DFT results

formula  symmetry  case  theory  result
B2 FeSi  -  +2% (110) biaxial strain, out-of-plane dimension fixed  r²SCAN  strain energy 14.48 meV atom⁻¹; half-trace of the in-plane stress tensor (compression negative) 10.92 GPa
Hf$_{4}$S$_{5}$Te$_{3}$  Pm, No. 6  uniaxial strain ∥ [100]: -0.8%  HSE06+D3(BJ)  strain energy 0.576 meV atom⁻¹; σ$_{uniaxial}$ (tensile > 0) -0.933 GPa
Ga$_{3}$Al$_{2}$Bi$_{3}$Sb$_{2}$  C2, No. 5  +2.4% (001) biaxial strain, out-of-plane dimension fixed  PBEsol  strain energy 11.10 meV atom⁻¹; half-trace of the in-plane stress tensor (compression negative) 2.315 GPa
HfTiN$_{2}$S  I4mm, No. 107  biaxial ε$_{∥}$ = -1%, (001) plane  LDA  strain energy 2.476 meV atom⁻¹; half-trace of the in-plane stress tensor (compression negative) -2.240 GPa